First-principles data

formula  system  functional  remark  valence band maximum with respect to the top-surface vacuum level [eV]  CBM vs. vacuum (top surface) [eV]
NbOI₂-type monolayer of TaOFCl (F above, Cl below)  relaxed from a polar start  r²SCAN  not checked against measurements; it has no polar well  -6.316  -5.456